{"formula": "bare Ru(0001) surface", "case": "tricarbonyl(1,3-cyclohexadiene)ruthenium adsorbed on a full inhibitor layer of pyridine (bound by pyridine → pyridine*; 2.5 per nm²), less one molecule per cell,, 1.57 nm² supercell", "xc": "r2SCAN+rVV10", "shortest distance from the molecule's C to the surface's Ru [Å]": 1.99, "height of the precursor's Ru above the undisturbed layer's top heavy atom [Å]": 0.1, "net Bader charge of the adsorbed molecule [e]": -1.57}